Simulation summary

Q: What does TM give for cubic RhCuAl$_{2}$ (Fm$\bar{3}$m)?
A: The electronic DOS in a window of about ±0.4 eV centered on the Fermi energy is 0.378 states/eV per atom.

Task: estimate the r2SCAN meta-GGA result for a Pb dopant on a Bi site (PbBi) in tetragonal YZrBi (I4/mmm) (site fraction 1/10).
Answer: electronic DOS in a window of about ±0.4 eV centered on the Fermi energy 0.943 states/eV per atom

Task: estimate the HSE06 hybrid DFT result for orthorhombic Ba$_{2}$SrAu$_{3}$In$_{9}$ (Fmm2).
Answer: electronic DOS in a window of about ±0.4 eV centered on the Fermi energy 0.360 states/eV per atom

Task: estimate the DFT (PBEsol) result for a Sn dopant on an Al site (SnAl) in cubic TiCu$_{2}$Al (Fm$\bar{3}$m) (site fraction 1/8).
Answer: electronic DOS in a window of about ±0.4 eV centered on the Fermi energy 0.495 states/eV per atom

Q: What does SCAN+rVV10 give for tetragonal Mg$_{4}$Zr$_{5}$ (I4/mmm)?
A: The electronic DOS in a window of about ±0.4 eV centered on the Fermi energy is 0.998 states/eV per atom.

Task: estimate the optPBE-vdW result for monoclinic Zr$_{5}$N$_{5}$O$_{2}$ (C2/m).
Answer: electronic DOS in a window of about ±0.4 eV centered on the Fermi energy 0.127 states/eV per atom

Q: What does r2SCAN meta-GGA give for tetragonal NiBiO$_{4}$ (I4$_{1}$md)?
A: The electronic DOS in a window of about ±0.4 eV centered on the Fermi energy is 0.072 states/eV per atom, the DOS spin polarization near E$_{F}$ is 75.21 % and the maximum spin magnetic moment on a single atom is 0.982 μB.

Q: What does HISS give for a Pb dopant on a Sn site (PbSn) in tetragonal Sc$_{2}$Pd$_{2}$Sn (P4/mbm) (site fraction 1/6)?
A: The electronic DOS in a window of about ±0.4 eV centered on the Fermi energy is 0.407 states/eV per atom.

Task: estimate the HSE06 hybrid DFT result for tetragonal Ti$_{6}$CN$_{2}$ (P4$_{2}$/mnm).
Answer: electronic DOS in a window of about ±0.4 eV centered on the Fermi energy 0.376 states/eV per atom

Task: estimate the r2SCAN+D3(BJ)+SOC result for Ti3AlC (C2/m).
Answer: electronic DOS in a window of about ±0.4 eV centered on the Fermi energy 0.632 states/eV per atom

Task: estimate the r2SCAN+SOC result for monoclinic ordered Hf$_{0.5}$Ti$_{1.5}$MoC$_{2}$N (C2).
Answer: electronic DOS in a window of about ±0.4 eV centered on the Fermi energy 0.347 states/eV per atom

Task: estimate the HSE06 hybrid DFT result for MnPtNi4 (P2/m).
Answer: electronic DOS in a window of about ±0.4 eV centered on the Fermi energy 0.303 states/eV per atom, DOS spin polarization near E$_{F}$ -29.95 % and maximum spin magnetic moment on a single atom 4.158 μB

Task: estimate the DFT (PBEsol) result for Cd substituting for Mg in Mg2LaZn3 (P6/mmm) (1 in 12).
Answer: electronic DOS in a window of about ±0.4 eV centered on the Fermi energy 0.438 states/eV per atom

Task: estimate the r2SCAN+SOC result for a Cr dopant on an Al site (CrAl) in B2 iron monoaluminide (site fraction 1/16) (remark: doubtful).
Answer: electronic DOS in a window of about ±0.4 eV centered on the Fermi energy 0.946 states/eV per atom, M$_{tot}$ per cell 9.727 μB, maximum spin magnetic moment on a single atom 1.397 μB and maximum absolute local orbital moment 0.051 μB

Q: What does HSE06 hybrid DFT give for monoclinic Nb$_{2}$MnIr$_{3}$ (P2/m)?
A: The electronic DOS in a window of about ±0.4 eV centered on the Fermi energy is 0.415 states/eV per atom, the DOS spin polarization near E$_{F}$ is -37.52 % and the maximum spin magnetic moment on a single atom is 3.939 μB.

Q: What does r2SCAN-L give for trigonal Sc$_{3}$Ru$_{2}$Pt (P$\bar{3}$m1)?
A: The electronic DOS in a window of about ±0.4 eV centered on the Fermi energy is 0.415 states/eV per atom.